{"formula": "monoclinic V2Li4OF7", "sg": "Cm", "xc": "DFT-HSE06", "computed band gap [eV]": 1.33}